{"formula": "Sr₂NbIrO₆", "sg": "Fm3̄m", "xc": "r2SCAN", "lowest optical phonon at the zone centre (negative if imaginary) [cm⁻¹]": -126.0}
{"formula": "Sr2CaRuO6", "sg": "I4/m", "xc": "MACE-MPA-0 (machine-learned potential)", "lowest optical phonon at the zone centre (negative if imaginary) [cm⁻¹]": -66.82}
{"formula": "BaLiBi", "sg": "P6₃/mmc", "xc": "PBEsol", "lowest optical phonon at the zone centre (negative if imaginary) [cm⁻¹]": 54.54}
{"formula": "TiNi₆Ge", "sg": "P4/mmm", "xc": "HSE06", "lowest optical phonon at the zone centre (negative if imaginary) [cm⁻¹]": 143.2}
{"formula": "Fe₂Co₂Ga", "sg": "R3̄m", "xc": "PET-OMat-S (machine-learned potential)", "lowest optical phonon at the zone centre (negative if imaginary) [cm⁻¹]": 186.0}
{"formula": "HfTa₃Zn₈", "sg": "P3m1", "xc": "MACE-MPA-0 (machine-learned potential)", "lowest optical phonon at the zone centre (negative if imaginary) [cm⁻¹]": 77.59}
{"formula": "Fe₃Co₄Si₂", "sg": "P3̄m1", "xc": "SevenNet-l3i5 (machine-learned potential)", "lowest optical phonon at the zone centre (negative if imaginary) [cm⁻¹]": 83.66}
{"formula": "YCu₂Sb", "sg": "P6₃/mmc", "xc": "PET-OMat-S (machine-learned potential)", "lowest optical phonon at the zone centre (negative if imaginary) [cm⁻¹]": 74.50}
{"formula": "Y₂ScFe₉", "sg": "R3̄m", "xc": "SevenNet-0 (machine-learned potential)", "lowest optical phonon at the zone centre (negative if imaginary) [cm⁻¹]": 90.30}
{"formula": "TiWO₄", "sg": "C2/m", "xc": "CHGNet 0.3.0 (machine-learned potential)", "lowest optical phonon at the zone centre (negative if imaginary) [cm⁻¹]": 62.23}
{"formula": "α-Li₃N", "xc": "r²SCAN+D4", "lowest optical phonon at the zone centre (negative if imaginary) [cm⁻¹]": -45.90, "mean electronic relative permittivity": 5.112, "long-wavelength refractive index (mean over directions)": 2.261, "experimental value": "refractive index = 2.12 (at 589 nm, only one index listed)"}
{"formula": "Zr5C4O", "sg": "Immm", "xc": "SevenNet-0 (machine-learned potential)", "lowest optical phonon at the zone centre (negative if imaginary) [cm⁻¹]": -124.0}